DFT results

Calculations on orthorhombic Zr2Se (100) on a CsCl-type TiRe (111) substrate with r²SCAN+rVV10 yield a work of interfacial separation of 3.07 J/m2, a shortest distance across the interface of 2.45 angstrom and a contact potential across the interface of -0.45 eV.
With r²SCAN+rVV10, we obtain for cubic RuGe (100) on an orthorhombic Cs2P3 (001) substrate a work of interfacial separation of 0.45 J/m2, a shortest distance across the interface of 3.68 angstrom and an interface dipole potential of 3.28 eV.
With r²SCAN+rVV10, we obtain for hexagonal TaB2 (0001) on a monoclinic V2O5 (001) substrate (remark: this method failed a lab check: work of separation) a work of interfacial separation of 3.57 J/m2.
With r²SCAN+rVV10, we obtain for cubic PbS (100) on a tetragonal Sr2TiO4 (001) substrate a work of interfacial separation of 0.59 J/m2, a shortest distance across the interface of 2.38 angstrom and an interface dipole potential of 1.68 eV.
With r²SCAN+rVV10, we obtain for cubic TiW (111) [bcc (111)] on a rhombohedral GeSb2Te4 (0001) substrate (remark: this method failed a lab check: work of separation) a work of interfacial separation of 1.93 J/m2.
With r²SCAN+rVV10, we obtain for TiSi2 (010) (Cmcm) on a full-Heusler Co2MnAl (100) substrate a work of interfacial separation of 4.76 J/m2, a shortest distance across the interface of 2.12 angstrom and a contact potential across the interface of 0.92 eV.
With r²SCAN+rVV10, we obtain for tetragonal FePt (100) on a hexagonal CuAlO2 (10-10) substrate (remark: this method failed a lab check: work of separation) a work of interfacial separation of 1.14 J/m2.
Calculations on cubic SrPd2 (110) on a body-centered cubic Mo (110) substrate with r²SCAN+rVV10 yield a work of interfacial separation of 3.29 J/m2, a shortest distance across the interface of 2.49 angstrom and a contact potential across the interface of -0.85 eV.
Calculations on Pm-3m RbHgF3(110) on Pnma MoO3(100) with r²SCAN+rVV10 yield a work of interfacial separation of 0.26 J/m2, a shortest distance across the interface of 2.61 angstrom and an interface dipole potential of -0.01 eV.
With r²SCAN+rVV10, we obtain for monoclinic AlGa3N4 (010) [wurtzite (11-20)] on a rhombohedral Bi2GeTe4 (0001) substrate a work of interfacial separation of 0.44 J/m2, a shortest distance across the interface of 2.88 angstrom and an interface dipole potential of 0.62 eV.
Calculations on Pm-3m SrTiO3(110) on P-4m2 HgCdTe2(100) [zincblende (110)] with r²SCAN+rVV10 yield a work of interfacial separation of 0.33 J/m2, a shortest distance across the interface of 2.26 angstrom and an interface dipole potential of -0.09 eV.
Calculations on Pm-3n W(111) on P63/mmc Er(0001) with r²SCAN+rVV10 yield a work of interfacial separation of 4.26 J/m2, a shortest distance across the interface of 2.94 angstrom and a contact potential across the interface of 1.10 eV.
With r²SCAN+rVV10, we obtain for cubic RuTe2 (100) on a hexagonal MnTe (10-10) substrate a work of interfacial separation of 0.89 J/m2, a shortest distance across the interface of 2.72 angstrom and an interface dipole potential of -0.42 eV.
With r²SCAN+rVV10, we obtain for Al3Sc (111) deposited on Na2O (111) (remark: this method failed its lab check) a work of separation (WoS) of 0.68 J/m2, a work of adhesion (lesser of the work of separation and twice the metal surface energy) of 0.68 J/m2 and a wetting angle θ of 123 degrees.
With r²SCAN+rVV10, we obtain for tetragonal Pd4S (110) on a rhombohedral Ni3Se2 (10-11) substrate a work of interfacial separation of 2.03 J/m2, a shortest distance across the interface of 2.40 angstrom and a contact potential across the interface of 0.05 eV.
Calculations on cubic GaSb (110) on a monoclinic As2Se3 (010) substrate with r²SCAN+rVV10 yield a work of interfacial separation of 0.36 J/m2, a shortest distance across the interface of 2.66 angstrom and an interface dipole potential of 0.05 eV.